Computed values

r2SCAN+SOC gives the CaFePN(100) surface (#129) (3.6 Å thick) a calculated bandgap energy of 0.00 eV.